Crystal & Space group & Functional & Volume [Å³ per atom] \\
\hline
Ga4AlN2As3 & R3m & PET-OMAD-S (machine-learned potential) & 17.6 \\